DFT results

anatase TiO2(001) hydroxylated to 4.7 terminal OH groups/nm², surface Ti atom (bonded to 5 O, and to O of the adsorbate; 1.6 Å below the adsorbate-free surface's top heavy atom; one of 2 alike) beside reacted MeSO3H (split into CH3O3S (on Ti) and H (on O)), adsorbed at an areal density of 0.78/nm² | r²SCAN+rVV10 (remark: the real surface's full reconstruction is left out; other products may be lower) | smallest bond length d(Ti–O) 1.83 Å | largest bonded Ti–O distance 1.98 Å | d(Ti–O_ads) 2.19 Å